## KLiGeCl4 [P21/m]
HSE results
computed Eg^dir: 4.21 eV
computed E_gap with SO coupling: 4.21 eV

## AmAs2Cs2O8 [#141]
r²SCAN results
computed Eg^dir: 0.65 eV
computed E_gap with SO coupling: 0.61 eV

## Y2Pt3ZnSi4 [P-4m2]
r²SCAN results
unscreened Drude plasma energy: 4.97 eV
unscreened plasma energy (minimum over polarisation directions): 3.13 eV
lowest plasmon energy ħω_pl: 17.56 eV
solar-weighted absorptance of an optically thick sample: 44 %
daylight transmission at 10 nm thickness: 37 %
width of the hyperbolic frequency range: 0.00 eV

## F2Mn3NpO6 [#12]
r2SCAN+U results
Np-site μ_spin magnitude (incl. SOC): 1.23 μ_B
total ms (with SOC): 13.92 μB per formula unit